δ-SrSiO3, interstitial Fe (Fe_i) by r2SCAN → binding energy of one added Fe atom -4.34 eV, volume that one added Fe atom takes up 14.8 Å³, change of the cell's net moment with one Fe atom added 2 μB